Crystal & Symmetry & System & Functional & Remark & Substitution energy [eV] \\
\hline
monoclinic InCuMg$_{4}$ & C2/c & point defect Sn$_{Mg}$ (13-fold site), substitution level 1/16 & HSE06 hybrid DFT & - & 0.2 \\
Pb5S2Te3 & C2/m & Se substituting for Te (site 1 of 2), 1 in 9 & PET-MAD-S 1.6 (machine-learned potential) & - & -0.3 \\
tetragonal SnNbTi$_{2}$ & P4/mmm & point defect Ta$_{Ti}$, substitution level 1/16 & OFR2 & doubtful: it includes the strain energy of another functional's geometry & 0.4 \\
rhombohedral NiPt$_{3}$Se$_{8}$ & R$\bar{3}$m & point defect Co$_{Pt}$, substitution level 1/12 & rVV10 & - & 0.2 \\
Ruddlesden–Popper Sr3Ti2O7 & I4/mmm & P substituting for O (site 1 of 3), 1 in 28 & r2SCAN meta-GGA & - & 8.0 \\
Sb2Se2Te & R-3m & Ga substituting for Sb, 1 in 26 & r2SCAN meta-GGA & doubtful: it includes the strain energy of another functional's geometry & -0.6 \\
rhombohedral Pd$_{3}$Mg$_{4}$ & R$\bar{3}$ & point defect Li$_{Pd}$, substitution level 1/12 & DFT-LDA & doubtful: it includes the strain energy of another functional's geometry & 1.1 \\
LiGaSi2O6 & C2/c & Bi substituting for Si, 1 in 8 & r2SCAN meta-GGA & - & 8.2 \\
monoclinic MoTa$_{4}$SSe$_{9}$ & Cm & point defect As$_{Se}$ (site 9 of 9), substitution level 1/27 & r2SCAN+D3(BJ) & - & 1.5 \\
NaLiCO3 & P-62m & Cl substituting for O (5-fold site), 1 in 18 & r2SCAN+D4 & - & 3.7 \\
monoclinic V$_{2}$CaO$_{6}$ & C2/m & point defect Ti$_{V}$, substitution level 1/6 & HSE06 hybrid DFT & doubtful: it includes the strain energy of another functional's geometry & 0.8 \\
tetragonal BeMgSi$_{2}$As$_{4}$ & I$\bar{4}$ & point defect Ga$_{Si}$ (site 2 of 2), substitution level 1/10 & rMS-RPBEl & doubtful: it includes the strain energy of another functional's geometry & 0.2 \\